Simulation summary

[RPBE-D3(0) on r2SCAN+rVV10 geometries] single Cl2 molecule on freestanding graphene with a pore formed by removing one six-carbon ring and substituting O for the 6 edge atoms (remark: r2SCAN+rVV10 missed its lab check on the few such cases measured; some fragments have no bond to the sheet; one such state, which may not be the lowest): energy relative to the free gas (dissociated) = 0.25 eV
[rev-vdW-DF2 on r2SCAN+rVV10 geometries] single HF molecule on a free-standing h-BN monolayer with a pore formed by removing one six-membered ring and passivating each of the 6 edge atoms with one H (remark: r2SCAN+rVV10 missed its lab check on the few such cases measured; partly strain, at r2SCAN+rVV10's lattice constant): ΔE (free gas → permeation TS) = 0.48 eV, permeation barrier height E(TS) − E(physisorbed) = 0.75 eV